Computed values

According to r²SCAN+rVV10, monoclinic Cs2CeF6 (space group C2/c) has a calculated density of 5.08 g cm⁻³ and a cohesive energy (E_coh) of 4.93 eV/atom.